HSE06 run on trigonal ordered AlTe0.25S0.25Se0.5 (P3m1) (remark: doubtful: it includes the strain energy of another functional's geometry) finished: energy of mixing ΔE_mix (reference states: Al2TeSe and Al2SSe, both in space group P-6m2) = 26.29 meV atom⁻¹